Crystal & Space group & Case & Method & Remark & Result \\
\hline
Hf4RhIn & P4/mmm & - & HSE06 hybrid DFT & - & density of states within about 0.2 eV of the Fermi level 0.493 states/eV per atom \\
HfZrPt2Ga4 & Amm2 & at 4 GPa & MACE-MPA-0 (machine-learned potential) & without LO-TO splitting & highest zone-center phonon 241 cm⁻¹ \\
CaPdGe & P63/mmc & - & r2SCAN meta-GGA & - & resistivity times mean free path, ρλ (along c) 12.28 10⁻¹⁶ Ω m² \\
ZrPdNiSn & F-43m & - & SevenNet-0 (machine-learned potential) & - & lowest optical phonon at the zone centre (negative if imaginary) 48.20 cm⁻¹ \\
chalcopyrite BeSiN2 & I-42d & +1.5% biaxial strain in the (100) plane & RS-DDH & - & computed smallest direct gap 5.364 eV \\
Zn2Cu3Ge & R-3m & - & HSE06 hybrid DFT & doubtful: it includes the strain energy of another functional's geometry & formation energy 0.00 eV per atom \\
Mg3ZnS2Se2 & C2 & - & GGA-PBEsol & - & volume 23.4 Å³ per atom \\
Ba3Sc4O9 & R-3m & - & rigid-ion Morse (force field) & - & volume 14.6 Å³ per atom \\
Ga2PSb & R3m & - & DFT-LDA & - & formation energy -0.21 eV per atom \\
VWAl & Cmcm & - & HSE06 hybrid DFT & - & formation energy -0.17 eV per atom \\
Hf3ZrC4 & Pmmm & - & r2SCAN meta-GGA & - & formation energy -1.15 eV per atom \\
MgCu2Ga & P4/mmm & - & RPA@r²SCAN & - & formation energy -0.11 eV per atom \\
MgGe2 & R-3m & - & r2SCAN meta-GGA & - & elastic constant C13 36.59 GPa; elastic constant C33 99.02 GPa; elastic constant C44 24.36 GPa; Poisson's ratio (Hill average) 0.269; longitudinal speed of sound in a polycrystal 4.749 km/s; transverse speed of sound in a polycrystal 2.672 km/s \\
Au2CdSnSeSTe2 & Cm & - & SCAN & doubtful: it includes the strain energy of another functional's geometry & formation energy -0.20 eV per atom \\
Pb2SnS2Te & P-3m1 & +1.2% uniaxial strain along [0001] & HSE06 hybrid DFT & - & computed band gap 0.50 eV \\
Hg4Te3Se & Pm & - & HSE12s+SOC & doubtful: it includes the strain energy of another functional's geometry & energy of mixing from HgSe and HgTe in the Pnma structure 7.043 meV/atom \\